Simulation summary

formula	space group	system	theory	remark	isotropic ¹⁷⁷Hf hyperfine coupling a [MHz]	axial ¹⁷⁷Hf hyperfine coupling b (A∥ = a + 2b) [MHz]
monoclinic HfO2	P21/c	In on Hf's site, charge 0, spin 1/2, about C1 symmetry, nucleus: Hf with 7 O at 2.07 to 2.18 Å, 2.07 Å from the atom with the most spin	DD-PBE0 on HSE06 geometries	a lower, rearranged state exists; the isotropic part lacks core polarization	-21.5	0.72